Computed values

CaBeF4 (space group I41/a), +5.4% shear strain between [110] and [001]
functional: DFT-PBEsol
ε(0): 8

Be2CuInS4 (space group I-42m, #121)
functional: r2SCAN+D4
ε(0): 9

K6B2Sb2AsP (space group P1, #1)
functional: DFT-PBEsol
ε(0): 10

wurtzite BeO, biaxially strained by -1% in the (10-10) plane
functional: DFT-PBEsol
ε(0): 7
expt.: unstrained BeO (P63mc): static permittivity 6.8 (ceramic)